DFT results

Coᵢ migration in elemental tantalum (Ta) (space group P4₂/mnm) was studied in RPBE on r2SCAN geometries (remark: the same calculation in r2SCAN missed its lab check), where its maximum saddle-point energy along the path, referenced to the guest atom on a substitutional site equals 2.62 eV.